We ran DFT (r2SCAN) on the (10-12) facet of La5Ge3N in P6_3/mcm and found that its γ_surf is 0.9 J/m2. When Zr2Nb4Pb in I4/mmm is calculated with linear response in r2SCAN, the total EPC strength is 0.89. When HfTa6Mo5 in P4/mmm is calculated with DFT (PBEsol), the B_0 is 218 GPa. When Sr3LuBi3 in Pnma is calculated with r2SCAN+rVV10, the mean atomic volume is 38 Å³ per atom. We ran DFT (r2SCAN) on Ce2Lu10Pt3Al2Sn7O42 in P-3m1 and found that its E_form is -2.7 eV per atom. We ran r2SCAN+rVV10 on the (02-21) facet of Al3AsSe3 in R3m and found that its γ_surf is 0.7 J/m2. When cubic K2Sn2O3 (wavelength: 580, thickness: 600, diameter: 10, bias: 0.5, gap: HSE06, bands: semilocal) is calculated with a photodiode's simulation (drift-diffusion, with HSE06's gap and AMSET on r2SCAN's bands), the photodiode f_3dB is 22.36 GHz, the QE at 580 nm is 91 %, the bandwidth-efficiency product is 20.37 GHz and the photodiode saturation current density is 3755.1 A/cm². We ran r2SCAN, with independent particles on BaIr4B4 in P4_2/n and found that its 193 nm k value of the film is 1.70, its index of refraction of the film at 193 nm is 1.97 and its thickness needed to block 193 nm light to OD 3 is 62 nm. When ordered TaNb2Ga0.5Al1.5 in Immm is calculated with r2SCAN+rVV10, the calculated density is 8.76 g/cm3, the decomposition energy (negative if stable) is 11 meV per atom, the E_coh per atom is 6.14 eV per atom and the D(E_F) is 0.35 per eV per atom. When Sr2GaGeO6 in Fm-3m is calculated with r2SCAN+rVV10, the calculated density is 6.04 g/cm3, the decomposition energy (negative if stable) is 91 meV per atom, the E_coh per atom is 5.24 eV per atom and the D(E_F) is 0.36 per eV per atom. In experiments on TiO2 (P42/mnm), the highest zone-centre phonon is 826 cm⁻¹ (rutile, Raman-active B2g mode). When rutile TiO2 is calculated with r2SCAN+U (remark: without LO-TO splitting), the highest optical phonon frequency at Γ is 811 1/cm. When the (11-23) surface of NOF3 in R3m is calculated with r2SCAN+rVV10, the γ_surf is 0.1 J/m2.